DFT results

ωB97M-V//r2SCAN+rVV10 predicts that the etch step (*O)Si(CH3)3 + FNO(g) → (*O)SiF(CH3)2 + CH3(NO)(g) (FNO replacing CH3) on α-cristobalite SiO2(101) with 2.4 OSiMe3 and 2.4 OH per nm² (1.63 nm² cell) (remark: not checked against measurements) has an adsorption energy of the reactant in the initial state, negative when bound of -0.12 eV, an energy change of reaction, separated reactants to products after desorption of -2.11 eV and an overall reaction energy at the most favorable site found, separated reactants to separated products of -2.31 eV.
HSE06-D3(BJ)//r2SCAN+rVV10 gives the reaction CH3(g) + H* → CH4(g) (abstraction by a radical) at a surface Si atom on H-covered Si(110) (1.25 nm² cell) (remark: not checked against measurements) a pre-reaction adsorption energy (negative = energetically favorable) of -0.13 eV, a final-state energy with the by-product desorbed, referenced to the isolated reactants of -1.31 eV, an E(adsorbed products before desorption) − E(separated reactants) of -1.44 eV and a ΔE for desorption of the volatile product of 0.13 eV.
r2SCAN+rVV10 gives the etch step H2O2(g) → H2O (near the surface, with no covalent bond to it) + O (on its neighbour Si and a further Si), with the surface's Si-Si parted (the first reaction of H2O2 near the Ge-Si back bond of (*Si)2(*SiH)GeH) on Si0.5Ge0.5(100)-(2×1), with one H on each dimer atom (at a site where one Si atom starts bonded to Si at 2.35, Ge at 2.38, Ge at 2.40, Ge at 2.41 Å, 1.22 nm² cell) (remark: not checked against measurements; one random arrangement of the alloy) an adsorption energy of the reactant in the initial state, negative when bound of -0.30 eV and a ΔE$_{rxn}$ (separated reactants → product) of -5.09 eV.